Simulation summary

Q: What does transition-state theory on rev-vdW-DF2//r2SCAN+rVV10 give for the etch step (*Si)SiH2(OH) + HCl(g) → *SiH + SiH2Cl(OH)(g) (HCl breaking the last Si-Si back bond) on Si(111) surface with each topmost Si atom bonded to one H atom (simulation box with 1.15 nm² in-plane area) (remark: r2SCAN+rVV10 missed its lab check on barriers)?
A: The log10(r/s⁻¹) for barrier crossing per vacant site from the gas at 1 Torr and 25 °C is -14.8, the log10(r/s⁻¹) for barrier crossing per vacant site from the gas at 1 Torr and 250 °C is -7.5, the log10(r/s⁻¹) for barrier crossing per vacant site from the gas at 1 Torr and 600 °C is -3.6, the log10(k/s⁻¹) for barrier crossing from the adsorbed state at 25 °C is -9.9, the log10(k/s⁻¹) for barrier crossing from the adsorbed state at 250 °C is -0.7 and the log10(k/s⁻¹) for barrier crossing from the adsorbed state at 600 °C is 4.2.